compound & symmetry & theory & volume [Å³ per atom] \\
\hline
Sr3Cu2Fe2O5S2 & I4/mmm & r2SCAN meta-GGA & 14 \\